{"formula": "Zr2TiPt4Si4", "sg": "Immm, orthorhombic", "case": "+2.4% uniaxial strain along [010], other dimensions held", "xc": "r²SCAN+SOC", "D(E) averaged from about 0.4 eV below to about 0.4 eV above E_F [states/eV per atom]": 0.358}
{"formula": "Mn3Se4", "sg": "Fd-3m, cubic", "xc": "LDA", "D(E) averaged from about 0.4 eV below to about 0.4 eV above E_F [states/eV per atom]": 0.577, "spin polarization ratio near the Fermi energy [%]": 52.04, "maximum local spin moment [Bohr magnetons]": 3.747}
{"formula": "FeAg7", "sg": "I4/mmm", "xc": "r²SCAN", "remark": "doubtful", "D(E) averaged from about 0.4 eV below to about 0.4 eV above E_F [states/eV per atom]": 0.451}
{"formula": "Hg4Sn4S2Te5Se", "sg": "P2/m", "xc": "LAK", "D(E) averaged from about 0.4 eV below to about 0.4 eV above E_F [states/eV per atom]": 0.341}